DFT results

formula & space group & case & functional & remark & result \\
\hline
TaNbCN & P3m1, trigonal & - & DFT-PBEsol & - & volume 11.1 Å³/atom \\
ordered Ga0.5Al0.5N & P3m1, trigonal & -3.6% (0001) biaxial strain, out-of-plane dimension fixed & DFT-PBE & - & mean electron mass 0.27 m_e \\
CdI2-type magnesium dibromide & P-3m1, trigonal & +0.5% (0001) biaxial strain & PET-MAD-S 1.6+D3(BJ) (machine-learned potential) & without LO-TO splitting & top optical phonon 320 cm-1 \\
Ba2SbTaO6 & P4/mmm, tetragonal & under an applied pressure of 8 GPa & DFT (r2SCAN) & - & volume 14.3 Å³/atom \\
Zr2TiPtSi4 & Pm, monoclinic & -3% (001) biaxial strain & LAK & - & density of states within about 0.2 eV of the Fermi level 0.438 states/eV per atom \\
CoCuSn2 & P-6m2, hexagonal & - & PET-OMat-S (machine-learned potential) & - & energy of formation -0.02 eV/atom \\
CrSbO4 & Cmcm & - & AM05 & not the ground state & largest spin moment on one atom 2.306 μB \\
cubic SrVO3 & Pm-3m & at 12 GPa & DFT-PBE & doubtful & largest spin moment on one atom 0.303 μB \\
La2V2O9 & C2/m & at 7.5 GPa & DFT-PBEsol & - & longest distance from La to its first shell of neighbours 2.603 Å; change in volume -5.035 % \\
Al6PAs2Sb3 & P3m1, trigonal & - & DFT-PBEsol & without LO-TO splitting & top optical phonon 421 cm-1 \\
Zr2Ge2TeO & P4mm, tetragonal & under an applied pressure of 5 GPa & DFT-PBE & doubtful: the average over energy may be far from the value at the Fermi level itself, and can even change the other way & density of states within about 0.2 eV of the Fermi level 0.164 states/eV per atom \\
ordered AlP0.375As0.625 & Pm, monoclinic & uniaxially strained by -2.4% along [001] & PET-OMat-S (machine-learned potential) & - & energy relative to the unstrained cell 5.189 meV/atom; uniaxial stress, positive in tension -3.070 GPa \\